Task: estimate the PET-OMat-S (machine-learned potential) result for MoP [P-6m2] (+3% biaxial strain in the (10-10) plane).
Answer: energy relative to the unstrained cell 35.97 meV/atom and mean in-plane stress, positive in tension 12.71 GPa

Q: What does DFT (PBEsol) give for cubic SrF2 [Fm-3m, No. 225] (+1.5% equibiaxial strain in (110), other strain components zero)?
A: The energy relative to the unstrained cell is 2.762 meV/atom and the mean in-plane stress, positive in tension is 2.354 GPa.

Task: estimate the PET-OMat-S (machine-learned potential) result for AlBN2 [P3m1, No. 156] ((10-10)-plane biaxial strain: +2.4%).
Answer: energy relative to the unstrained cell 14.80 meV/atom and mean in-plane stress, positive in tension 11.73 GPa

Q: What does revPBE give for cubic Na3SbSe4 [I-43m, No. 217] ((001)-plane biaxial strain: +1.5%)?
A: The energy relative to the unstrained cell is 1.147 meV/atom and the mean in-plane stress, positive in tension is 0.411 GPa.

Task: estimate the WC result for half-Heusler TiCoSb (+2.4% equibiaxial strain in (001), other strain components zero).
Answer: energy relative to the unstrained cell 21.95 meV/atom and mean in-plane stress, positive in tension 8.273 GPa

Q: What does Tersoff (force field) give for gallium nitride (GaN) ((0001)-plane biaxial strain: -2.25%)?
A: The energy relative to the unstrained cell is 15.69 meV/atom and the mean in-plane stress, positive in tension is -10.05 GPa.

Q: What does PET-MAD-S 1.6 (machine-learned potential) give for AlB2-type TaB2 [P6/mmm, No. 191] (-2.4% axial strain in the [11-20] direction)?
A: The energy relative to the unstrained cell is 7.509 meV/atom and the uniaxial stress, positive in tension is -10.95 GPa.

Task: estimate the DFT (PBEsol) result for β-La ((001)-plane biaxial strain: +2%) (remark: doubtful).
Answer: energy relative to the unstrained cell 5.254 meV/atom